{"formula": "complex of one CO molecule with a free-standing hexagonal BN monolayer whose pore (one missing six-atom ring) is lined by 6 H atoms, one per rim atom", "case": "at the transition state for passing through", "xc": "r²SCAN+rVV10", "out-of-plane distance of the mass center from the middle plane of the sheet [Å]": 0.13, "lateral offset d∥ of the centre of mass relative to the defect centre [Å]": 0.12, "acute angle between the line from the molecule's O to its C and the sheet's normal [degrees]": 28, "Bader charge of the molecule [e]": -0.04, "shortest O(molecule)–H(sheet) distance [Å]": 2.08, "shortest C(molecule)–H(sheet) distance [Å]": 2.25}
{"formula": "isolated NH3 molecule on defect-free, free-standing hexagonal bilayer SiO2", "case": "in its physisorption well", "xc": "r²SCAN+rVV10", "out-of-plane distance of the mass center from the middle plane of the sheet [Å]": 4.02, "angle between the line from the molecule's N to the mean of its H and the normal that points away from the sheet [degrees]": 9, "Bader charge of the molecule [e]": 0.01, "shortest H(molecule)–O(sheet) distance [Å]": 2.70, "shortest N(molecule)–O(sheet) distance [Å]": 3.17, "longest N-H bond length in the molecule [Å]": 1.016}
{"formula": "individual CO molecule on an unsupported graphene monolayer containing a single-ring six-vacancy cluster with 6 O_C substitutions on its rim", "case": "at the transition state for passing through", "xc": "r²SCAN+rVV10", "out-of-plane distance of the mass center from the middle plane of the sheet [Å]": 0.23, "lateral offset d∥ of the centre of mass relative to the defect centre [Å]": 0.00, "acute angle between the line from the molecule's O to its C and the sheet's normal [degrees]": 2, "Bader charge of the molecule [e]": 0.00, "shortest distance from the molecule's O to the sheet's O [Å]": 2.83, "shortest C(molecule)–O(sheet) distance [Å]": 2.94}
{"formula": "one H2O molecule on free-standing monolayer 1H-MoS2 with one Mo vacancy", "case": "in its physisorption well", "xc": "r²SCAN+rVV10", "out-of-plane distance of the mass center from the middle plane of the sheet [Å]": 4.44, "lateral offset d∥ of the centre of mass relative to the defect centre [Å]": 1.75, "angle between the line from the molecule's O to the mean of its H and the normal that points away from the sheet [degrees]": 143, "Bader charge of the molecule [e]": -0.02, "shortest H(molecule)–S(sheet) distance [Å]": 2.61, "longest O-H bond length in the molecule [Å]": 0.967}